We ran HSE06 on TlNbK<sub>6</sub>As<sub>4</sub> (space group Pnma) and found that its theoretical lowest direct bandgap is 1.84 eV, its theoretical band gap with SOC is 1.75 eV and its theoretical lowest direct bandgap including spin-orbit interaction is 1.78 eV.